With GGA-PBE, we obtain for LiGaAl [Cmcm] a calculated energy gap of 0.0 eV.

With a learned potential, harmonic, on a structure that the potential relaxed and DFT didn't, we obtain for orthorhombic lithium cobalt fluoride (LiCoF4) [No. 65] a lowest zone-center optical phonon frequency (MLIP, imaginary shown as negative) of 78 cm⁻¹, a highest Γ-point phonon frequency without LO-TO splitting (machine-learning potential) of 583 cm⁻¹, a lowest cell-doubling zone-boundary phonon frequency (MLIP, imaginary modes shown as negative) of 81 cm⁻¹, a wavenumber of the largest imaginary mode from a machine-learned force field (written as negative, 0 if absent) of 0 cm⁻¹, a maximum phonon frequency (machine-learning potential) of 672 cm⁻¹ and a ⟨ω_ph⟩ (ML potential) of 310 cm⁻¹.